DFT results

DFT-PBEsol predicts that ordered Ge0.4Sn0.6 [R3m] (+4.5% (0001) biaxial strain, out-of-plane dimension fixed) has a lowest optical phonon at the zone centre (negative if imaginary) of 28.78 cm⁻¹.

PET-OMat-S (machine-learned potential) predicts that Cu2GeTe3 [Imm2] (-2.25% uniaxial strain along [001]) has a lowest optical phonon at the zone centre (negative if imaginary) of 43.66 cm⁻¹.

DFT-PBEsol gives Sc2S3 [C2/m] (uniaxial strain ∥ [010]: -1.5%) a lowest optical phonon at the zone centre (negative if imaginary) of 81.63 cm⁻¹.

HSE12s gives Zn2Cu2Ca [I4/mmm] a lowest optical phonon at the zone centre (negative if imaginary) of 81.25 cm⁻¹.